First-principles data

CdZn3S4 in Pmm2 / PBEsol / lowest optical phonon frequency at Γ (imaginary shown as negative) 56.88 1/cm / average κL at 300 K 13.93 W/m·K / lattice thermal conductivity (κxx + κyy + κzz)/3 at 300 K with one isotope per element 14.85 W/m·K
Hf3TaSe6Te2 in No. 10 / r²SCAN+D3(BJ) / lowest optical phonon frequency at Γ (imaginary shown as negative) 20.01 1/cm
LiCuSc2S4 in No. 121, keeping the LiCuSc2Se4 lattice / HSE06 / lowest optical phonon frequency at Γ (imaginary shown as negative) 59.80 1/cm
Ti2Rh in I4/mmm, +1% biaxial strain in the (100) plane, other dimensions held / r2SCAN / lowest optical phonon frequency at Γ (imaginary shown as negative) 166.1 1/cm